DFT results

crystal & symmetry & case & theory & result \\
\hline
Hf2GeS4Se2 & Cm & -1.5% strain along [010], no Poisson relaxation & DFT-LDA & ΔE vs. the undeformed cell 2.194 meV atom⁻¹; uniaxial normal stress (compression negative) -1.948 GPa \\
CoSn & Cmcm & - & DFT-LDA & DOS near EF (about ±0.4 eV) 1.011 states/eV per atom; highest zone-center phonon frequency of the computed cell 251.6 1/cm \\
Al2Mg2S2Se3 & P-3m1 & - & HSE06+D3 & computed bandgap 2.44 eV \\
CrZnP2O7 & P1 & - & PBEsol+DMFT & computed bandgap 3.53 eV \\